crystal  space group  system  method  result
Cu6GaGe  P-6m2  at the lattice parameters of Cu6SnGe  r²SCAN  D(E) averaged from about 0.2 eV below to about 0.2 eV above EF 0.318 states/eV per atom
Pd2Cu3In3  P-62m  at the lattice parameters of Pd2Au3In3  SOGGA11  D(E) averaged from about 0.2 eV below to about 0.2 eV above EF 0.254 states/eV per atom
ZrAlGa2  P4/mmm  -  PBEsol  D(E) averaged from about 0.2 eV below to about 0.2 eV above EF 0.448 states/eV per atom; avg. Fermi velocity vF 7.112 10⁵ m/s; Voigt–Reuss–Hill shear modulus 45.54 GPa; Young's modulus (Voigt–Reuss–Hill average) 119.5 GPa; second-order elastic constant C11 143.3 GPa; second-order elastic constant C12 85.31 GPa
PrNiO3  R-3c  -  PBEsol+SOC  D(E) averaged from about 0.2 eV below to about 0.2 eV above EF 1.822 states/eV per atom; largest on-site spin moment 1.568 μ_B; largest magnitude of the atomic orbital moment μL 1.238 μ_B